At the r²SCAN level, YRu₆As₄ (space group P6̄m2, no. 187) shows an absorption of a small sphere in water (400 to 700 nm) of 11 μm²/μm³ and an absorption of a small sphere in water (700 to 1350 nm) of 4.4 μm²/μm³. According to r²SCAN, LaPd₂Sn₂ (space group P2₁/m, no. 11) has an absorption of a small sphere in water (400 to 700 nm) of 24 μm²/μm³ and an absorption of a small sphere in water (700 to 1350 nm) of 6.9 μm²/μm³. At the r2SCAN+rVV10 level, Sr2PtBiN (space group P4/mmm) shows an absorption of a small sphere in water (400 to 700 nm) of 21 μm²/μm³ and an absorption of a small sphere in water (700 to 1350 nm) of 3.0 μm²/μm³. At the r²SCAN level, ScZr₂Ti₃N₆ (space group C2/m, no. 12) shows an absorption of a small sphere in water (400 to 700 nm) of 46 μm²/μm³ and an absorption of a small sphere in water (700 to 1350 nm) of 2.4 μm²/μm³. According to r²SCAN, Y5Ru2Au (space group I4/mcm) has an absorption of a small sphere in water (400 to 700 nm) of 15 μm²/μm³ and an absorption of a small sphere in water (700 to 1350 nm) of 4.3 μm²/μm³. At the r²SCAN level, LaPd₄Ga₆ (space group P6̄m2, no. 187) shows an absorption of a small sphere in water (400 to 700 nm) of 21 μm²/μm³ and an absorption of a small sphere in water (700 to 1350 nm) of 3.4 μm²/μm³. At the r2SCAN+rVV10 level, Ca₂Y₃Te₆ (space group C2/m, no. 12) shows an absorption of a small sphere in water (400 to 700 nm) of 5.1 μm²/μm³ and an absorption of a small sphere in water (700 to 1350 nm) of 2.1 μm²/μm³. According to r²SCAN, LaSc₂Ag₂In₂ (space group R3̄m, no. 166) has an absorption of a small sphere in water (400 to 700 nm) of 18 μm²/μm³ and an absorption of a small sphere in water (700 to 1350 nm) of 5.3 μm²/μm³. According to r²SCAN, Au6InSb (space group P4/mmm) has an absorption of a small sphere in water (400 to 700 nm) of 17 μm²/μm³ and an absorption of a small sphere in water (700 to 1350 nm) of 2.8 μm²/μm³. At the r²SCAN level, Zr₃Ir₂PdZn₂Al (space group Amm2, no. 38) shows an absorption of a small sphere in water (400 to 700 nm) of 14 μm²/μm³ and an absorption of a small sphere in water (700 to 1350 nm) of 5.9 μm²/μm³. According to r2SCAN+rVV10, Y₅PTe₄ (space group I4/mmm, no. 139) has an absorption of a small sphere in water (400 to 700 nm) of 13 μm²/μm³ and an absorption of a small sphere in water (700 to 1350 nm) of 17 μm²/μm³. At the r²SCAN level, ZrTi₂Nb (space group Pmma, no. 51) shows an absorption of a small sphere in water (400 to 700 nm) of 13 μm²/μm³ and an absorption of a small sphere in water (700 to 1350 nm) of 3.8 μm²/μm³. At the r²SCAN level, YCu₂Au₄ (space group I4/mmm, no. 139) shows an absorption of a small sphere in water (400 to 700 nm) of 23 μm²/μm³ and an absorption of a small sphere in water (700 to 1350 nm) of 4.0 μm²/μm³. According to r²SCAN, NbRh₅Pt₆ (space group Immm, no. 71) has an absorption of a small sphere in water (400 to 700 nm) of 8.6 μm²/μm³ and an absorption of a small sphere in water (700 to 1350 nm) of 2.3 μm²/μm³. At the r²SCAN level, Y₆As₂P₃S (space group C2/m, no. 12) shows an absorption of a small sphere in water (400 to 700 nm) of 11 μm²/μm³ and an absorption of a small sphere in water (700 to 1350 nm) of 5.6 μm²/μm³. At the r²SCAN level, Sc₄AuCSb (space group Cmcm, no. 63) shows an absorption of a small sphere in water (400 to 700 nm) of 14 μm²/μm³ and an absorption of a small sphere in water (700 to 1350 nm) of 6.7 μm²/μm³. At the r²SCAN level, Nb₃NiAl₃Ge₂ (space group P6̄2m, no. 189) shows an absorption of a small sphere in water (400 to 700 nm) of 13 μm²/μm³ and an absorption of a small sphere in water (700 to 1350 nm) of 3.2 μm²/μm³. According to r²SCAN, Ca₂MgGa₃Al₄ (space group P4̄m2, no. 115) has an absorption of a small sphere in water (400 to 700 nm) of 9.0 μm²/μm³ and an absorption of a small sphere in water (700 to 1350 nm) of 4.9 μm²/μm³. According to r²SCAN, LaPtAl2 (space group Cmcm) has an absorption of a small sphere in water (400 to 700 nm) of 20 μm²/μm³ and an absorption of a small sphere in water (700 to 1350 nm) of 5.0 μm²/μm³. At the r²SCAN level, Y₂MgSn (space group P4/mmm, no. 123) shows an absorption of a small sphere in water (400 to 700 nm) of 16 μm²/μm³ and an absorption of a small sphere in water (700 to 1350 nm) of 6.9 μm²/μm³. At the r²SCAN level, Cu₂HfGa (space group P6₃/mmc, no. 194) shows an absorption of a small sphere in water (400 to 700 nm) of 11 μm²/μm³ and an absorption of a small sphere in water (700 to 1350 nm) of 5.3 μm²/μm³. At the r2SCAN+rVV10 level, Sr4AsP2 (space group I-42d) shows an absorption of a small sphere in water (400 to 700 nm) of 3.2 μm²/μm³ and an absorption of a small sphere in water (700 to 1350 nm) of 13 μm²/μm³. According to r²SCAN, ScCoIrB2 (space group I-4m2) has an absorption of a small sphere in water (400 to 700 nm) of 14 μm²/μm³ and an absorption of a small sphere in water (700 to 1350 nm) of 6.8 μm²/μm³. According to r²SCAN, Sr₂Au₃Al (space group Fmmm, no. 69) has an absorption of a small sphere in water (400 to 700 nm) of 32 μm²/μm³ and an absorption of a small sphere in water (700 to 1350 nm) of 9.5 μm²/μm³. At the r²SCAN level, Pt₆GaSn (space group I4̄2m, no. 121) shows an absorption of a small sphere in water (400 to 700 nm) of 9.5 μm²/μm³ and an absorption of a small sphere in water (700 to 1350 nm) of 2.3 μm²/μm³. At the r²SCAN level, SrMg2Ga (space group P4/nmm) shows an absorption of a small sphere in water (400 to 700 nm) of 21 μm²/μm³ and an absorption of a small sphere in water (700 to 1350 nm) of 3.9 μm²/μm³. At the r²SCAN level, La₂Rh₂Ag (space group Immm, no. 71) shows an absorption of a small sphere in water (400 to 700 nm) of 13 μm²/μm³ and an absorption of a small sphere in water (700 to 1350 nm) of 5.3 μm²/μm³. According to r²SCAN, HfCuGe (space group I4/mmm) has an absorption of a small sphere in water (400 to 700 nm) of 13 μm²/μm³ and an absorption of a small sphere in water (700 to 1350 nm) of 6.4 μm²/μm³. According to r²SCAN, Sc₆Sn₂Si (space group P6̄2m, no. 189) has an absorption of a small sphere in water (400 to 700 nm) of 16 μm²/μm³ and an absorption of a small sphere in water (700 to 1350 nm) of 4.8 μm²/μm³. According to r²SCAN, ScMo2Al (space group P4mm) has an absorption of a small sphere in water (400 to 700 nm) of 9.6 μm²/μm³ and an absorption of a small sphere in water (700 to 1350 nm) of 3.0 μm²/μm³. At the r2SCAN+rVV10 level, Tl₅SbSe₆ (space group C2/m, no. 12) shows an absorption of a small sphere in water (400 to 700 nm) of 11 μm²/μm³ and an absorption of a small sphere in water (700 to 1350 nm) of 6.2 μm²/μm³. According to r²SCAN, Mg₆AuIn (space group P4/mmm, no. 123) has an absorption of a small sphere in water (400 to 700 nm) of 8.8 μm²/μm³ and an absorption of a small sphere in water (700 to 1350 nm) of 2.3 μm²/μm³.